DFT results

crystal	space group	case	functional	remark	result
Co2Al13Ge	Amm2	-	LAK	-	mean density of states in a window of roughly ±0.4 eV centred on EF 0.451 states/eV per atom
Cu2ZnPbS4	Pmn21	-	DFT-PBEsol	-	mean density of states in a window of roughly ±0.4 eV centred on EF 0.397 states/eV per atom; energy difference ΔE with respect to the I-4 phase 9.32 meV/atom
WNbSe2Te2	P3m1	-	DFT-PBE	doubtful	mean density of states in a window of roughly ±0.4 eV centred on EF 0.453 states/eV per atom
GeZr2NbO8	P-4m2	on the lattice of HfZr2NbO8	LAK	doubtful	mean density of states in a window of roughly ±0.4 eV centred on EF 0.212 states/eV per atom
cubic Mo4GaSe8	-	-2.4% biaxial strain in the (110) plane	DFT-PBEsol	doubtful	mean density of states in a window of roughly ±0.4 eV centred on EF 0.342 states/eV per atom; spin polarization near the Fermi level -17.45 %
ZrMoIr2Si2	Pmc21	-	DFT-PBEsol	-	mean density of states in a window of roughly ±0.4 eV centred on EF 0.497 states/eV per atom
MoSiC2	P3m1	P3m1 order with 25% unlike pairs	revPBE	-	mean density of states in a window of roughly ±0.4 eV centred on EF 0.406 states/eV per atom
NiMn	P4/mmm	on the lattice of PtMn	DFT-r2SCAN	-	mean density of states in a window of roughly ±0.4 eV centred on EF 0.595 states/eV per atom; ω_max(Γ) of the simulation cell 186.7 1/cm; largest single-site spin moment (m_max) 4.092 Bohr magnetons
Zr2CN	Imma	-	WC	-	mean density of states in a window of roughly ±0.4 eV centred on EF 0.254 states/eV per atom
ordered Hf0.5Ti0.5TaNbC3	P3m1	+2.4% uniaxial strain along [0001]	DFT-PBEsol	-	mean density of states in a window of roughly ±0.4 eV centred on EF 0.311 states/eV per atom; energy relative to the unstrained structure 9.019 meV/atom; uniaxial stress (tension positive) 10.95 GPa
Ga7N4As3	R3m	-	DFT-PBE	-	mean density of states in a window of roughly ±0.4 eV centred on EF 0.131 states/eV per atom
GeV7C7Sn	P3m1	-	DFT-r2SCAN	-	mean density of states in a window of roughly ±0.4 eV centred on EF 0.646 states/eV per atom
LaIr3GeSi	P63/mmc	-	DFT-PBE	-	mean density of states in a window of roughly ±0.4 eV centred on EF 0.301 states/eV per atom; energy relative to the P6/mmm ordering 19.49 meV/atom
Hf3Nb2O10	I4/mmm	+1.2% biaxial strain in the (001) plane	r2SCAN+rVV10	doubtful: the average over energy may be far from the value at the Fermi level itself, and can even change the other way	mean density of states in a window of roughly ±0.4 eV centred on EF 0.535 states/eV per atom
Co3NiSi8	I4/mmm	-0.75% uniaxial strain along [110]	DFT-PBE	-	mean density of states in a window of roughly ±0.4 eV centred on EF 0.275 states/eV per atom; energy relative to the unstrained structure 0.442 meV/atom; uniaxial stress (tension positive) -1.473 GPa
Ta2WMoSe8	Pmm2	-	AM05	doubtful	mean density of states in a window of roughly ±0.4 eV centred on EF 0.469 states/eV per atom
Ge8Si7C	Cm	at 4 GPa	DFT-PBEsol	-	mean density of states in a window of roughly ±0.4 eV centred on EF 0.082 states/eV per atom
ordered Cs0.5Rb0.5AgF3	P4/mmm	P4/mmm order with 33% unlike pairs	WC	doubtful: the cells may differ in a second way, such as a distortion that only some of them made, so their differences needn't come from the stated change	mean density of states in a window of roughly ±0.4 eV centred on EF 0.276 states/eV per atom
TiTaNbCo9	P4mm	-	MS2	-	mean density of states in a window of roughly ±0.4 eV centred on EF 0.625 states/eV per atom
MgFeO2	Pmmm	+1% biaxial strain in the (001) plane, other dimensions held	DFT-PBE	doubtful	mean density of states in a window of roughly ±0.4 eV centred on EF 0.644 states/eV per atom
Ta2MoC3	C2/m	-	optB88-vdW	-	mean density of states in a window of roughly ±0.4 eV centred on EF 0.405 states/eV per atom
Sn4Pb4C5Ge3	P3m1	-	DFT-r2SCAN	-	mean density of states in a window of roughly ±0.4 eV centred on EF 0.285 states/eV per atom
TiPt3Se8	C2/m	+2.4% biaxial strain in the (100) plane	DFT-r2SCAN	-	mean density of states in a window of roughly ±0.4 eV centred on EF 0.282 states/eV per atom
face-centered cubic Li	-	-	WC	-	mean density of states in a window of roughly ±0.4 eV centred on EF 0.473 states/eV per atom